According to rev-vdW-DF2, NH₂/Ru(0001) (surface cell area 1.02 nm²) (remark: the surface itself rearranges; at best metastable in rev-vdW-DF2; lies above a mixture of thinner and denser layers in rev-vdW-DF2) has a work function (14.7 per nm²) of 3.31 eV and a mean Bader charge per adsorbate (14.7 per nm²) of -0.35 e.
At the RPBE + Boltzmann transport with electron-phonon scattering level, ZrTi2O (Cmmm) (axes c < a < b) (remark: the same calculation in r2SCAN missed its lab check) shows a phonon-limited resistivity at 295 K (along a) of 25.9 μΩ cm, a phonon-limited resistivity at 295 K (along b) of 35.8 μΩ cm, a phonon-limited resistivity at 295 K (along c) of 43.4 μΩ cm, a phonon-limited resistivity at 295 K (from the conductivity's mean over directions) of 33.5 μΩ cm and an electron mean free path at 295 K, as ρλ over the phonon-limited resistivity of 4.45 nm.
At the harmonic transition-state theory on optB88-vdW//rev-vdW-DF2 level, cyclo[CH(SiCl₂)CHCHCHCH]_ads → Cp_ads + SiCl₂_ads on IrSi(011) (Si termination, b < a < c) (remark: the same calculation in rev-vdW-DF2 missed its lab check on barriers) shows a log10 of the forward rate constant in s⁻¹ (200 °C) of 1.7, a log10 of the forward rate constant in s⁻¹ (300 °C) of 3.8, a log10 of the forward rate constant in s⁻¹ (400 °C) of 5.3 and a log10 of the backward rate constant in s⁻¹ (300 °C, per site at unit coverages) of 5.5.
According to r2SCAN+rVV10, one In adatom on free-standing monolayer 1H-MoS₂ with one Mo replaced by Nb (transition state for permeation through the layer) has a distance from the sheet's mid-plane of 1.26 Å, a Bader charge of In of 0.84 e, a Hirshfeld moment of In of 0.00 μB, a net spin moment of 0 μB, a shortest In-S distance of 2.25 Å and a shortest In-Mo distance of 2.52 Å.
At the TASK level, the H interstitial at the a-SiO₂/a-InGaZnO₄ interface, structural model 2 (distance to interface 1 = 3.1 Å, in a-InGaZnO₄, CN(O) = 1 at q = +1, CN(Zn) = 1 at q = -1) (remark: one site in one model; shallow levels aren't counted) shows a stable charge across the gap of amorphous InGaZnO4 of 1 e.
At the r2SCAN-D4//ωB97X-D3(BJ) level, dissociative electron attachment to gas-phase Mo(SiH₃)F₅ yielding F⁻ and Mo(SiH₃)F₄ (remark: not checked against measurements) shows a thermochemical threshold energy at 0 K of 0.57 eV.
According to CCSD(T)//PBE0-D3(BJ), the gas-phase reaction RhCl(cod) → RhCl + cod (cod: 1,5-cyclooctadiene) (remark: not checked against measurements; spin-orbit coupling is treated only roughly) has a bond dissociation enthalpy at 298 K of 364.0 kJ/mol.
At the r2SCAN+rVV10 level, a substrate-free ZrO₂ film with a thickness of 8 cation layers, cut parallel to the (111) plane of the polar Pca21 crystal (polar along c, F⁻ addition (positive face) paired with O-to-F exchange (negative face), 1 of each per cell, in-plane area 46 Å²) (remark: not checked against measurements) shows a mean cation Bader charge in cation layer 1 (counted from the polarization's positive face) of 2.66 e, a mean cation Bader charge in cation layer 2 (counted from the polarization's positive face) of 2.68 e, a mean cation Bader charge in cation layer 3 (counted from the polarization's positive face) of 2.68 e, a mean cation Bader charge in cation layer 4 (counted from the polarization's positive face) of 2.68 e, a mean cation Bader charge in cation layer 5 (counted from the polarization's positive face) of 2.68 e and a mean cation Bader charge in cation layer 6 (counted from the polarization's positive face) of 2.68 e.
At the r²SCAN level, an O vacancy near the interface of amorphous Al2O3 on amorphous InGa3Zn2O8 (5.0 Å into the amorphous InGa3Zn2O8 from interface 2, at a site bonded to 2 Ga + 2 Zn, Fermi level at the VBM of amorphous InGa3Zn2O8, against O2 molecules) (remark: one site in one model; not converged with the cell's size; a lower structure may be missing; not checked against measurements) shows a formation energy (charge +2) of 0.07 eV.
At the CCSD(T)//ωB97X-D3(BJ) level, the gas-phase dissociative ionization e⁻ + Hf(NMe2)(OH)2 → Hf(NMe2)(OH) + OH⁺ + 2 e⁻ (remark: not checked against measurements) shows a thermochemical threshold energy at 0 K of 18.31 eV.
At the harmonic transition-state theory on r2SCAN+rVV10//rev-vdW-DF2 level, the reaction CH3CCH* → CH3CC* + H* on Mo(111) (remark: the same calculation in rev-vdW-DF2 missed its lab check on barriers) shows a log10 of the forward rate constant in s⁻¹ (200 °C) of 8.4, a log10 of the forward rate constant in s⁻¹ (300 °C) of 9.3, a log10 of the forward rate constant in s⁻¹ (400 °C) of 9.9, a log10 of the backward rate constant in s⁻¹ (300 °C, per site at unit coverages) of 4.6 and a log10 of the reaction probability per collision from the gas (300 °C) of 0.0.
According to rev-vdW-DF2, the reaction C2H5* + O* → C2H4* + OH* on Pt(111) has a C-H distance in the transition state (breaking bond) of 1.33 Å, a H-O distance in the transition state (forming bond) of 1.47 Å, a magnitude of the transition state's imaginary frequency (rigid slab) of 1115 cm-1, a net Bader charge on the adsorbate in the transition state of -0.49 e and a zero-point correction to the forward barrier of -0.14 eV.
At the scalar-relativistic r2SCAN level, a neutral V atom interacting with a neutral Te atom in vacuum (lowest state found, positive when the dipole vector (− to +) points toward Te) shows a dipole moment (1.3 Å apart) of -0.41 D, a dipole moment (1.4 Å apart) of -0.48 D, a dipole moment (1.5 Å apart) of -1.30 D, a dipole moment (1.6 Å apart) of -2.31 D, a dipole moment (1.8 Å apart) of -3.46 D and a dipole moment (2 Å apart) of -4.21 D.
At the r2SCAN + Boltzmann transport with a constant mean free path level, tetragonal molybdenum monoboride (relaxed using the r2SCAN functional) (remark: not checked against measurements) shows a transverse orbital magnetoresistance Δρ/ρ (averaged over three axes, with field times mean free path at 100 T nm) of 1.2 %, a transverse orbital magnetoresistance Δρ/ρ (averaged over three axes, with field times mean free path at 1000 T nm) of 38 %, a longitudinal orbital magnetoresistance Δρ/ρ (averaged over three axes, with field times mean free path at 100 T nm) of 0.64 % and a longitudinal orbital magnetoresistance Δρ/ρ (averaged over three axes, with field times mean free path at 1000 T nm) of 17 %.
At the rev-vdW-DF2//r2SCAN+rVV10 level, the reaction [C4H9S]* + Ru(chd)(CO)3 → [C4H9S]Ru(chd)(CO)2* + CO (Ru(chd)(CO)3 = tricarbonyl(1,3-cyclohexadiene)ruthenium) at a full inhibitor layer of butanethiol (bound by BuSH → C4H9S* + ½ H2; 5.6 per nm²), less one molecule per cell, on clean TiN (100) facet (1.78 nm² supercell) (remark: not checked against measurements; other bonds change too; the reference layer relaxed to a lower form) shows a reaction energy (from the separated reactants to the adsorbed products) of 1.35 eV and a reaction energy (from the separated reactants to the separated products) of 1.36 eV.
At the ωB97M-V/SMD//B3LYP-D4 level, the transition state in the aqueous cleavage of the Zn-O bond of Zn(OH)(H2O)2-OSn(OH)3 (a cluster model of an oxide of In, Ga, Zn or Sn, such as IGZO or ITO) by OH⁻ (3 further explicit waters, etchant at 1 mol/L, hydrolysis; at this point: Zn-O breaks) shows a Zn-O Wiberg bond order (bond to the leaving group) of 0.04, an intrinsic atomic orbital charge on the central Zn of 1.54 e and an intrinsic atomic orbital charge on the leaving O of -0.95 e.
At the r2SCAN-D4//rev-vdW-DF2 level, solid Ti(C13H15)(C7H7) (C13H15 has SMILES CC(C)(C)[c-]1ccc2ccccc21, C7H7 has SMILES C1=CC=C[CH-]C=C1) (molecular crystal, P21/c symmetry, primitive-cell Z = 4, hypothetical structure with the Zr analogue as template) (remark: the same calculation in rev-vdW-DF2 missed its lab check on differences between like compounds) shows a static sublimation energy (no vibrations) of 115.5 kJ/mol, a sublimation enthalpy at 298 K (estimated as the static energy minus 2RT) of 110.5 kJ/mol and a D4 dispersion part of the static sublimation energy of 73.4 kJ/mol.
At the PW6B95-D3(BJ)//ωB97X-D3(BJ) level, the abstraction IrF₆(g) + SiH₃(g) → IrF₅(g) + SiH₃F(g) (remark: the same calculation in ωB97M-V missed its lab check on transition metals' reaction enthalpies; a ground state's spin is unsure; strong spin-orbit coupling is left out) shows a reaction enthalpy at 298 K of -303.5 kJ/mol.
At the RPBE//rev-vdW-DF2 level, SiH2 adsorbed on Rh(111) (remark: the same calculation in rev-vdW-DF2 missed its lab check; a bond is so stretched that an adsorbate may be little more than its pieces; some starts fell apart, so it may be short-lived) shows a formation energy (against SiH4(g) and H2(g)) of -1.16 eV.
According to transition-state theory on r2SCAN+rVV10, the reaction C4H11OSi* + H* → C4H12OSi at a full inhibitor layer of butylsilane (bound by SiH3(nBu) + H* → SiC4H11* + H2; 2.7 per nm²) on a-Al₂O₃ with a surface OH coverage of 7.2 per nm² (1.11 nm² supercell) (remark: this method missed its lab check on layers' densities and losses; one patch of a glass that a learned potential made; the reference surface relaxed to a lower form; the slab has a lower form) has a Arrhenius activation energy of the forward reaction (250 °C) of 0.38 eV, a log10 of the prefactor of the forward reaction in s⁻¹ (250 °C) of 13.0, a log10 of the rate constant of the forward reaction in s⁻¹ (250 °C) of 9.3, a log10 of the reverse rate constant in s⁻¹ (250 °C) of 12.3, a Arrhenius activation energy of desorption of the gaseous product (250 °C) of 1.26 eV and a log10 of the prefactor of desorption of the gaseous product in s⁻¹ (250 °C) of 18.7.
At the HSE06 on r2SCAN geometries (VASP) level, In_Si at the ESF on the (111) plane in Si (silicon) (Fd3̄m) (q = 0, including its carrier, as in heavily doped material) (remark: not checked against measurements; the cell has little or no gap) shows a segregation energy (on the site nearest the fault plane, negative if bound) of -0.094 eV and a segregation energy (on the lowest site near the fault, negative if bound) of -0.125 eV.
According to r2SCAN+rVV10 with HSE06 band edges, a hydrogen interstitial defect (Hᵢ) in ordered In₀.₇₅Al₀.₂₅As (P4̄3m) (ordered alloy, at the chemical-potential limit that minimizes the defect formation energy, μ_H = -0.71 eV referenced to the element) (remark: a lower state may be missing; not checked against measurements) has a formation energy with Fermi level at valence band top (charge +1) of 1.12 eV, a formation energy with Fermi level at valence band top (charge -1) of 2.78 eV and a formation energy with Fermi level in mid gap of 1.63 eV.
According to RPBE at r2SCAN's lattice, the silicon-strontium pair (SiHf–SrHf) in m-hafnium oxide (charge -2, C1 symmetry, local vibrational mode: the 3rd highest of 3) (remark: its lab check passed, but had no case like this; may lie within the host's longitudinal optical band) has a harmonic wavenumber of 823 cm-1.
According to r²SCAN, an O atom (neighbours Ga at 1.82 Å (which has 4 O), Zn at 1.96 Å (4 O), In at 2.05 Å (5 O); 3.49 Å from the defect) at an O vacancy holding one H (charge +1; as H on metal; the missing O was bonded to 1 Ga and 2 Zn; nearest metals Ga at 1.7 Å, Zn at 1.8 Å, Zn at 2.4 Å, Zn at 3.3 Å and Zn at 3.4 Å) in low-density amorphous InGaZnO₄ (5.53 g/cm³) (remark: not checked against measurements; a learned potential made the glass; without the cell's charged background, about 0.2 eV higher per unit of positive charge; with the core hole its sign may differ) has an initial-state O 1s binding-energy shift (relative to its element's mean in the defect-free film) of -0.21 eV and an initial-state O 1s binding-energy shift (relative to the same atom without the defect) of -0.60 eV.